First-principles data

4H-SiC, oxygen at an interstitial site neighboring nitrogen at the carbon position, 4H polytype, charge +1, on the C site with 4 Si at 1.88 to 1.90 Å by r²SCAN (remark: such values missed their lab check) => C 1s binding energy shift relative to defect-free bulk in the initial-state approximation (single atom 2.5 Å from the defect centre) 1.35 eV, C 1s core-electron binding energy shift ΔCEBE referenced to defect-free bulk (initial-state model, mean of 2 atoms at a distance of 2.7 Å from the defect centre) 0.54 eV, C 1s core-electron binding energy shift ΔCEBE referenced to defect-free bulk (initial-state model, mean of 2 atoms at a distance of 2.8 Å from the defect centre) 0.44 eV, C 1s core-electron binding energy shift ΔCEBE referenced to defect-free bulk (initial-state model, mean of 2 atoms at a distance of 3.2 Å from the defect centre) 0.56 eV, C 1s core-electron binding energy shift ΔCEBE referenced to defect-free bulk (initial-state model, mean of 2 atoms at a distance of 3.6 Å from the defect centre) 0.45 eV